Task: estimate the r2SCAN+rVV10 result for a free-standing HfO$_{2}$ slab (parent phase: polar orthorhombic Pca21, orientation: (001), cation layers: 8) (polar axis [001], no adsorbates, faces labeled by the initial (as-cut) polarization direction) (remark: not checked against measurements; the film left that phase as it relaxed, and what it became depends on the search).
Answer: spacing between cation layers 1 and 2 (counted from the polarization's positive face) 2.631 Å, spacing between cation layers 2 and 3 (counted from the polarization's positive face) 2.616 Å, spacing between cation layers 3 and 4 (counted from the polarization's positive face) 2.603 Å, spacing between cation layers 4 and 5 (counted from the polarization's positive face) 2.598 Å, spacing between cation layers 5 and 6 (counted from the polarization's positive face) 2.603 Å and spacing between cation layers 6 and 7 (counted from the polarization's positive face) 2.616 Å

Task: estimate the r2SCAN+rVV10 result for a free-standing (010) film of 6 cation layers cut from monoclinic (P21/c) ZrO2 (with 1 NH3 taken up on each face per 27 Å² cell) (remark: not checked against measurements).
Answer: spacing between cation layers 1 and 2 (counted from the surface, mean of both faces) 2.613 Å, spacing between cation layers 2 and 3 (counted from the surface, mean of both faces) 2.626 Å and spacing between cation layers 3 and 4 (counted from the surface, mean of both faces) 2.612 Å

Task: estimate the r2SCAN+rVV10 result for an unsupported (110) nanosheet comprising 8 cationic layers of t-Hf$_{0.5}$Zr$_{0.5}$O$_{2}$ (P42/nmc) (indexed with a = 3.6 Å, b = 3.6 Å, c = 5.2 Å, Hf and Zr on alternating planes, each surface with 2 × (2 F in place of one O) per 26 Å²) (remark: not checked against measurements; it may have no barrier to the lower form; only metastable).
Answer: spacing between cation layers 1 and 2 (counted from the face with the higher vacuum level) 2.699 Å, spacing between cation layers 2 and 3 (counted from the face with the higher vacuum level) 2.381 Å, spacing between cation layers 3 and 4 (counted from the face with the higher vacuum level) 2.688 Å, spacing between cation layers 4 and 5 (counted from the face with the higher vacuum level) 2.475 Å, spacing between cation layers 5 and 6 (counted from the face with the higher vacuum level) 2.543 Å and spacing between cation layers 6 and 7 (counted from the face with the higher vacuum level) 2.490 Å

Task: estimate the r2SCAN+rVV10 result for a free-standing (100) film of 5 cation layers cut from rock salt (Fm-3m) AlN (bare) (remark: not checked against measurements).
Answer: spacing between cation layers 1 and 2 (counted from the surface, mean of both faces) 1.980 Å and spacing between cation layers 2 and 3 (counted from the surface, mean of both faces) 2.023 Å

Task: estimate the r2SCAN+rVV10 result for a free-standing (100) film of 7 cation layers cut from cubic (fluorite, Fm-3m) CeO2 (bare) (remark: not checked against measurements).
Answer: spacing between cation layers 1 and 2 (counted from the surface, mean of both faces) 2.747 Å, spacing between cation layers 2 and 3 (counted from the surface, mean of both faces) 2.722 Å and spacing between cation layers 3 and 4 (counted from the surface, mean of both faces) 2.716 Å

Q: What does r2SCAN+rVV10 give for a free-standing (11-20) film of 10 cation layers cut from wurtzite (P63mc) GaN (with 1 HF taken up on each face per 29 Å² cell) (remark: not checked against measurements)?
A: The spacing between cation layers 1 and 2 (counted from the surface, mean of both faces) is 1.478 Å, the spacing between cation layers 2 and 3 (counted from the surface, mean of both faces) is 1.619 Å, the spacing between cation layers 3 and 4 (counted from the surface, mean of both faces) is 1.583 Å, the spacing between cation layers 4 and 5 (counted from the surface, mean of both faces) is 1.594 Å and the spacing between cation layers 5 and 6 (counted from the surface, mean of both faces) is 1.590 Å.

Task: estimate the r2SCAN+rVV10 result for free-standing SnO$_{2}$(110) (α-PbO$_{2}$-type parent phase, Pbcn, No. 60, thickness of 6 cation layers) (4.7 x 5.7 x 5.2 Å reference cell for hkl, uncovered surfaces) (remark: not checked against measurements).
Answer: spacing between cation layers 1 and 2 (counted from the surface, mean of both faces) 3.627 Å, spacing between cation layers 2 and 3 (counted from the surface, mean of both faces) 3.635 Å and spacing between cation layers 3 and 4 (counted from the surface, mean of both faces) 3.643 Å